{"compound": "Li2MgSiSe4", "space_group": "Pmn21", "method": "r²SCAN", "electron effective mass [electron masses]": 0.49}
{"compound": "Ba2Pt(OH)8", "space_group": "Pbca", "method": "r²SCAN", "electron effective mass [electron masses]": 1.60}
{"compound": "Tl2UBr4F2", "space_group": "C2/m, No. 12", "method": "r²SCAN+U", "electron effective mass [electron masses]": 46.00}
{"compound": "KAg3ZrS4", "space_group": "P-43m", "method": "r²SCAN+rVV10", "electron effective mass [electron masses]": 0.36}
{"compound": "VF3", "space_group": "C2/c, No. 15", "method": "r²SCAN+U", "electron effective mass [electron masses]": 8.80}
{"compound": "C14H10O2N2Br2", "space_group": "P-1, No. 2", "method": "r²SCAN+rVV10", "electron effective mass [electron masses]": 1.70}
{"compound": "NaGaOS", "space_group": "Pmc21, No. 26", "method": "r²SCAN", "electron effective mass [electron masses]": 0.31}
{"compound": "Ag2Zn2TeO6", "space_group": "C2/m, No. 12", "method": "r²SCAN", "electron effective mass [electron masses]": 0.46}
{"compound": "C4H9B5La2O15", "space_group": "Cc, No. 9", "method": "r²SCAN+rVV10", "electron effective mass [electron masses]": 14.00}
{"compound": "CuSe6Cl2", "space_group": "P-1, No. 2", "method": "r²SCAN+rVV10", "electron effective mass [electron masses]": 4.30}
{"compound": "Ca2MnFeO5", "space_group": "Pnma, No. 62", "method": "r²SCAN+U", "electron effective mass [electron masses]": 0.69}
{"compound": "K3Zn2MnF9", "space_group": "P4/mmm, No. 123", "method": "r²SCAN+U", "electron effective mass [electron masses]": 0.55}